First-principles data

Within DFT-r2SCAN, CuMoCa2 [Pmc21] is found to have a mass per unit volume of 3.63 g/cm³, a signed distance to the hull of all other phases (positive above) of 84 meV/atom, a cohesive energy per atom of 3.40 eV per atom and a total DOS at the Fermi energy of 0.72 per eV per atom.
Within DFT-r2SCAN, AgCr [P4/nmm] is found to have a highest magnetic moment on any atom of 3.08 μ_B, a μ0M of 0.00 T and a Fermi-level spin polarization magnitude of 0.00 %.